HISS run on H_i in low-density a-InGaZnO4 (ρ = 5.24 g/cm³), 168-atom model no. 7, EF = E_CBM, chemical potential from ½H2 (remark: a learned potential made the glass; not checked against measurements) finished: formation energy E^f[X^q] of the lowest-energy site, q = +1 = -0.34 eV, formation energy at the energetically preferred site for net charge -1, taking only the hydride form for the -1 state = 0.01 eV